First-principles data

| Compound | Case | Method | Remark | Result |
|---|---|---|---|---|
| Ga-Zn-O in the amorphous phase (Ga:Zn at. ratio 1:5) | 12 O atoms (those within 4 Å of the defect) at interstitial H (charge -1; as H on metal; nearest metals Zn at 1.8 Å, Zn at 1.8 Å, Zn at 2.6 Å, Zn at 2.8 Å and Zn at 2.8 Å) | r2SCAN | not checked against measurements; a learned potential made the glass; usually not the lowest form at this charge; without the cell's charged background, about 0.2 eV higher per unit of positive charge | average initial-state O 1s BE shift vs. the same atoms in the defect-free cell -0.18 eV |
| amorphous 5:1:3 indium-gallium-zinc oxide | 13 O atoms (those within 4 Å of the defect) at an O vacancy holding one H (charge +1; as H on metal; the missing O was bonded to 3 In and 1 Zn; nearest metals Zn at 1.9 Å, In at 2.1 Å, In at 2.2 Å, In at 2.8 Å and Zn at 3.0 Å) | r2SCAN | not checked against measurements; a learned potential made the glass; without the cell's charged background, about 0.2 eV higher per unit of positive charge | average initial-state O 1s BE shift vs. the same atoms in the defect-free cell 0.10 eV |
| a-HfO₂ on a-In₃GaZn₂O₈ | model's 3 O atoms bonded to two Hf in the amorphous HfO2 in a stack | PBEsol on HSE06 geometries | atoms' shifts narrowly missed their lab check; one small model of the interface | mean O 1s chemical shift (initial state) from the average binding energy in the bulk-like region of the amorphous HfO₂ -0.58 eV; minimum initial-state O 1s core-level shift relative to the mean line inside the amorphous HfO₂ -0.73 eV; maximum initial-state O 1s binding energy minus the corresponding average inside the amorphous HfO₂ -0.34 eV |
| a-Ga₂O₃ | 13 O atoms (those within 4 Å of the defect) at interstitial H (charge -1; as H on metal; nearest metals Ga at 1.5 Å, Ga at 2.6 Å, Ga at 2.6 Å, Ga at 2.7 Å and Ga at 3.4 Å) | r2SCAN | not checked against measurements; a learned potential made the glass; usually not the lowest form at this charge; without the cell's charged background, about 0.2 eV higher per unit of positive charge | average initial-state O 1s BE shift vs. the same atoms in the defect-free cell -0.09 eV |